{"formula": "magnesium oxide (MgO)", "case": "O-site S (SO), charge +1, spin 1/2, about D2h symmetry, nucleus: Mg with 5 O at 1.95 to 2.14 Å and 1 S at 2.31 Å, 2.31 Å from the atom with the most spin, mean of 2 alike", "xc": "PBEsol on HSE06 geometries", "²⁵Mg quadrupolar coupling constant CQ [MHz]": -7.73, "spin-up minus spin-down electron count in the atom's Voronoi cell [electrons]": -0.002}